{"compound": "La3CuSiSe7", "space_group": "P63", "method": "r2SCAN+rVV10 and r2SCAN", "mean LO phonon frequency ω_LO [meV]": 23}
{"compound": "BaMg2Bi2", "space_group": "P-3m1", "method": "r2SCAN+rVV10 and r2SCAN", "mean LO phonon frequency ω_LO [meV]": 19}
{"compound": "Cd5TeS4", "space_group": "I-4m2", "method": "r2SCAN+rVV10 and r2SCAN", "mean LO phonon frequency ω_LO [meV]": 33}
{"compound": "InGeS3", "space_group": "P-31m", "method": "r2SCAN+rVV10 and r2SCAN", "mean LO phonon frequency ω_LO [meV]": 31}